With r2SCAN meta-GGA, we obtain for a RbBaBr3(100) slab in Pmmn, orthorhombic (12.2 Å film) an ionization potential of 5.71 eV.
Calculations on Al substituting for Cd (next to 1 S and 3 Te) in MgCdSTe in R3m (1 in 8) with r2SCAN meta-GGA yield a calculated largest spacing between adjacent energy levels near the Fermi level of 1.332 eV and a calculated gap between the highest occupied and lowest unoccupied levels of 0.000 eV.
With rev-vdW-DF2, we obtain for CsPdBr3 in C2/m, monoclinic (remark: doubtful: it includes the strain energy of another functional's geometry) a formation energy per atom of -1.14 eV atom⁻¹.
With r2SCAN meta-GGA, we obtain for a Zr4Al(001) slab in I4/m, tetragonal (4.2 Å film) a DOS within ~0.2 eV of EF of 1.300 states/eV per atom.
Calculations on Mg4Zn3O7 in Imm2, orthorhombic with DFT (PBEsol) yield a calculated largest spacing between adjacent energy levels near the Fermi level of 2.241 eV and a calculated gap between the highest occupied and lowest unoccupied levels of 2.241 eV.
With HSE06 hybrid DFT, we obtain for a S-for-O substitution (next to 3 Lu) in La2LuScO6 in P-6m2, hexagonal (1 in 24) a calculated largest spacing between adjacent energy levels near the Fermi level of 4.008 eV and a calculated gap between the highest occupied and lowest unoccupied levels of 4.008 eV.
Calculations on MgZnHg2SeTe3 in Pmm2, orthorhombic with HSE06 hybrid DFT yield an average electron effective mass of 0.09 m_0.
With MACE-MPA-0 (machine-learned potential), we obtain for Mo substituting for Ti in Ti2Co3Al in Cmmm (1 in 8) (remark: doubtful: it relaxed to a cell whose proportions differ from the given one's by over 8%) an energy of substitution of 1.46 eV.